Task: estimate the a calculation of masses (PBEsol's bands fitted to HSE06's, without spin-orbit coupling) result for ordered Zr0.5Ti0.5S3 [Pm, no. 6] (carriers: electrons).
Answer: me* (HSE06, lightest direction) 0.36 m₀, HSE06 electron effective mass along the heaviest direction 4.46 m₀, HSE06 electron DOS mass 1.25 m₀, assured electron density-of-states effective mass (HSE06) 1.25 m₀, n-type Fermi surface complexity factor Nv*K* from HSE06 2.0 and assured n-type complexity factor calculated with the HSE06 hybrid functional 2.0

Task: estimate the a calculation of masses (PBEsol's bands fitted to HSE06's, without spin-orbit coupling) result for BaAg2Se2 [P-3m1] (carriers: electrons).
Answer: me* (HSE06, lightest direction) 0.16 m₀, HSE06 electron effective mass along the heaviest direction 0.19 m₀, HSE06 electron DOS mass 0.16 m₀, assured electron density-of-states effective mass (HSE06) 0.16 m₀, n-type Fermi surface complexity factor Nv*K* from HSE06 0.9 and assured n-type complexity factor calculated with the HSE06 hybrid functional 0.9

Q: What does a calculation of masses (PBEsol's bands fitted to HSE06's, with spin-orbit coupling) give for defect chalcopyrite cadmium indium telluride (carriers: electrons)?
A: The me* (HSE06, lightest direction) is 0.13 m₀, the HSE06 electron effective mass along the heaviest direction is 0.18 m₀, the HSE06 electron DOS mass is 0.14 m₀, the assured electron density-of-states effective mass (HSE06) is 0.14 m₀, the n-type Fermi surface complexity factor Nv*K* from HSE06 is 0.9 and the assured n-type complexity factor calculated with the HSE06 hybrid functional is 0.9.

Q: What does a calculation of masses (PBEsol's bands fitted to HSE06's, with spin-orbit coupling only for holes) give for Li4AgCl5 [I4/mmm, no. 139] (carriers: both)?
A: The me* (HSE06, lightest direction) is 0.38 m₀, the HSE06 electron effective mass along the heaviest direction is 4.10 m₀, the HSE06 electron DOS mass is 0.70 m₀, the assured electron density-of-states effective mass (HSE06) is 0.70 m₀, the n-type Fermi surface complexity factor Nv*K* from HSE06 is 1.4 and the assured n-type complexity factor calculated with the HSE06 hybrid functional is 1.4.

Q: What does a calculation of masses (PBEsol's bands fitted to HSE06's, without spin-orbit coupling) give for Ba2HfSnO6 [P4/mmm, no. 123] (carriers: electrons)?
A: The me* (HSE06, lightest direction) is 0.33 m₀, the HSE06 electron effective mass along the heaviest direction is 0.50 m₀, the HSE06 electron DOS mass is 0.37 m₀, the assured electron density-of-states effective mass (HSE06) is 0.37 m₀, the n-type Fermi surface complexity factor Nv*K* from HSE06 is 1.0 and the assured n-type complexity factor calculated with the HSE06 hybrid functional is 1.0.

Task: estimate the HSE06 result for cubic Hf3N4 [I-43d] (carriers: electrons).
Answer: me* (HSE06, lightest direction) 0.41 m₀, HSE06 electron effective mass along the heaviest direction 0.41 m₀, HSE06 electron DOS mass 0.63 m₀, assured electron density-of-states effective mass (HSE06) 0.63 m₀, n-type Fermi surface complexity factor Nv*K* from HSE06 1.9 and assured n-type complexity factor calculated with the HSE06 hybrid functional 1.9

Q: What does a calculation of masses (PBEsol's bands fitted to HSE06's, without spin-orbit coupling) give for CaB3C4N [Pmm2] (carriers: electrons)?
A: The me* (HSE06, lightest direction) is 0.18 m₀, the HSE06 electron effective mass along the heaviest direction is 2.03 m₀, the HSE06 electron DOS mass is 1.16 m₀, the assured electron density-of-states effective mass (HSE06) is 1.16 m₀, the n-type Fermi surface complexity factor Nv*K* from HSE06 is 4.5 and the assured n-type complexity factor calculated with the HSE06 hybrid functional is 4.5.

Task: estimate the a calculation of masses (PBEsol's bands fitted to HSE06's, without spin-orbit coupling) result for SrMg5P4 [P-3m1, no. 164] (carriers: electrons).
Answer: me* (HSE06, lightest direction) 0.31 m₀, HSE06 electron effective mass along the heaviest direction 7.77 m₀, HSE06 electron DOS mass 1.89 m₀, assured electron density-of-states effective mass (HSE06) 1.89 m₀, n-type Fermi surface complexity factor Nv*K* from HSE06 8.4 and assured n-type complexity factor calculated with the HSE06 hybrid functional 8.4

Q: What does a calculation of masses (PBEsol's bands fitted to HSE06's, without spin-orbit coupling) give for Ca2HfS4 [Pbam, no. 55] (carriers: electrons)?
A: The me* (HSE06, lightest direction) is 0.25 m₀, the HSE06 electron effective mass along the heaviest direction is 2.85 m₀, the HSE06 electron DOS mass is 0.88 m₀, the assured electron density-of-states effective mass (HSE06) is 0.88 m₀, the n-type Fermi surface complexity factor Nv*K* from HSE06 is 1.9 and the assured n-type complexity factor calculated with the HSE06 hybrid functional is 1.9.

Task: estimate the a calculation of masses (PBEsol's bands fitted to HSE06's, without spin-orbit coupling) result for BeGeN2 [Pmc21, no. 26] (carriers: electrons).
Answer: me* (HSE06, lightest direction) 0.26 m₀, HSE06 electron effective mass along the heaviest direction 0.38 m₀, HSE06 electron DOS mass 0.31 m₀, assured electron density-of-states effective mass (HSE06) 0.31 m₀, n-type Fermi surface complexity factor Nv*K* from HSE06 1.0 and assured n-type complexity factor calculated with the HSE06 hybrid functional 1.0

Task: estimate the a calculation of masses (PBEsol's bands fitted to HSE06's, with spin-orbit coupling) result for MgAl3Te4I [R3m, no. 160] (carriers: electrons).
Answer: me* (HSE06, lightest direction) 0.28 m₀, HSE06 electron effective mass along the heaviest direction 4.25 m₀, HSE06 electron DOS mass 1.95 m₀, assured electron density-of-states effective mass (HSE06) 1.95 m₀, n-type Fermi surface complexity factor Nv*K* from HSE06 10.4 and assured n-type complexity factor calculated with the HSE06 hybrid functional 10.4

Q: What does a calculation of masses (PBEsol's bands fitted to HSE06's, with spin-orbit coupling) give for Sr3SnSeS3 [Cm] (carriers: both)?
A: The me* (HSE06, lightest direction) is 0.09 m₀, the HSE06 electron effective mass along the heaviest direction is 24.39 m₀, the HSE06 electron DOS mass is 0.82 m₀, the assured electron density-of-states effective mass (HSE06) is 0.54 m₀, the n-type Fermi surface complexity factor Nv*K* from HSE06 is 6.6 and the assured n-type complexity factor calculated with the HSE06 hybrid functional is 3.7.